{"compound": "H-terminated 4H-SiC(0001) with one H bonded to every topmost Si", "system": "one impact of a neutral 25 eV Ar atom, polar angle 0°, aim 0.1 Å from highest Si, trajectory clearing H at 1.5 Å above the top by 0.10 Å and Si at the top by 0.10 Å, T_slab = 0 K", "method": "r2SCAN molecular dynamics", "remark": "one trajectory, not a mean", "greatest recoil energy of any of the slab's H atoms [eV]": 6.39}